Simulation summary

hybrid DFT (HSE06) run on intermetallic AgCuZn2 in I-4m2 finished: density of states within about 0.4 eV of the Fermi energy = 0.187 states/eV per atom
DFT (PBEsol) run on intermetallic CrRh2(10-10) slab in P-62m, 12.2 Å thin film finished: vacuum work function = 4.90 eV
hybrid DFT (HSE06) run on strontium titanium oxide (Sr4Ti4O11) in Pmm2, V_O⁰ (site 5 of 5), 38 atoms per supercell, pure elements as reference (remark: doubtful: it includes the strain energy of another functional's geometry) finished: formation energy E_f = 5.90 eV
DFT (PBEsol) run on perovskite BaSnO3, Ti_Ba, site fraction 1/7 (remark: doubtful: the moment doesn't fit the electron count, so bands are partly filled on this k-mesh) finished: total magnetic moment per cell = 1.037 Bohr magnetons, maximum site-projected spin moment = 0.664 Bohr magnetons
DFT (r2SCAN) run on zirconium niobium antimonide (ZrNbSb) in I4/mmm, V_Sb⁰, 30-atom simulation cell finished: density of states within about 0.4 eV of the Fermi energy = 0.603 states/eV per atom
hybrid DFT (HSE06) run on ScAsO3 in R3m finished: hole conductivity effective mass (directional harmonic mean) = 2.701 m_e
DFT (r2SCAN) run on CaPdCuGa in R3m, (11-20) surface, 12.8 Å film finished: γ_surf = 1.15 J/m^2
DFT (PBEsol) run on calcium iridium phosphide (CaIrP) in P2_13, (001)-oriented surface, 6.1 Å thin film finished: density of states within about 0.2 eV of the Fermi energy = 0.556 states/eV per atom
DFT (r2SCAN) run on K5AuO2Te in P4/mmm, Mg substituting for Au, 1 in 4 finished: a-axis lattice constant = 5.394 Å, lattice constant c = 9.273 Å, average distance from the dopant site to its 2 nearest neighbors = 1.850 Å, relative variation of the volume per atom = 0.905 %
mTASK run on LaIrZn in Pnma, (100) surface, 10.6 Å film finished: density of states within about 0.2 eV of the Fermi energy = 0.417 states/eV per atom
DFT (r2SCAN) run on intermetallic Mg6YSc3Co4 in Cm finished: E_f = -0.07 eV per atom
AM05 run on Pb6S5Te in C2/m, (100) surface, 10.4 Å film (remark: doubtful: it includes the strain energy of another functional's geometry) finished: γ_surf = 0.44 J/m^2
DFT (PBEsol) run on strontium magnesium palladium silicide (SrMgPdSi2) in I-4m2 finished: elastic constant C33 = 159.3 GPa, elastic constant C44 = 58.98 GPa, isotropic Poisson ratio (VRH) = 0.245, longitudinal sound velocity vl (polycrystalline) = 5.607 km/s, shear sound speed (polycrystalline) = 3.257 km/s, Debye temperature from elastic wave velocities = 401.3 K
HSE06@PBE run on Cd2Zn2S3Se in P3m1, Cd_Zn⁰ (next to 4 S), 32-atom simulation cell finished: calculated largest energy gap near the Fermi level = 2.164 eV, calculated energy gap between occupied and unoccupied states = 2.164 eV
WC run on Ga6AlAsSb6 in R3m, Al_Sb⁰ (site 5 of 6), 42-atom simulation cell finished: density of states within about 0.4 eV of the Fermi energy = 0.174 states/eV per atom
DFT (r2SCAN) run on HfNi6Sn in P4/mmm, neutral Sn vacancy, 32-atom cell finished: density of states within about 0.4 eV of the Fermi energy = 0.854 states/eV per atom
HISS run on CdHgS2 in P-4m2, (100) surface, 6.2 Å film finished: E_vac − E_CBM = 4.06 eV
HSE03 run on calcium copper fluoride (CaCuF5) in P-1 (remark: not the ground state) finished: maximum site-projected spin moment = 1.337 Bohr magnetons
DFT-LDA run on Ge2Si(101) slab in I4_1/amd, H-capped slab of thickness 7.7 Å finished: ionization potential = 4.63 eV
DFT (PBEsol) run on Sc4Ga2Ge3O15 in Cc finished: GH = 61.62 GPa, E_Hill = 162.7 GPa, maximum zone-centre phonon frequency ω_max of the modelled cell = 835.6 1/cm, Sc2GeO5–Ga2GeO5 mixing energy (C2/c endmembers as reference) = 15.20 meV per atom, isotropic Poisson ratio (VRH) = 0.320, longitudinal sound velocity vl (polycrystalline) = 7.240 km/s
DFT (r2SCAN) run on zirconium ruthenium nitride (Zr4RuN2) in Cmcm, Hf_Zr (next to 2 N and 2 Ru), site fraction 1/16 finished: a-axis lattice constant = 3.293 Å, b = 11.17 Å, lattice constant c = 11.80 Å, average distance from the dopant site to its 4 nearest neighbors = 2.472 Å, relative variation of the volume per atom = -0.222 %
DFT (PBEsol) run on Ta5Mo4 in I4/mmm, (110) surface, 20.4 Å film finished: density of states within about 0.2 eV of the Fermi energy = 0.746 states/eV per atom
DFT (PBEsol) run on lanthanum silver silicide (La2AgSi3) in P-6m2, (11-20)-oriented surface, 8.4 Å thin film (remark: doubtful) finished: density of states within about 0.2 eV of the Fermi energy = 0.670 states/eV per atom
DFT (r2SCAN) run on ZrTi5O8 in Cmmm finished: density of states within about 0.4 eV of the Fermi energy = 0.390 states/eV per atom, Ti3O4–Zr3O4 mixing energy (I4/mmm endmembers as reference) = 19.16 meV per atom